Computed values

PBEsol gives Ga3Al5N8 (P3m1) (P3m1-ordered, unlike-pair fraction 38%) a volume per atom of 10.8 Å^3/atom.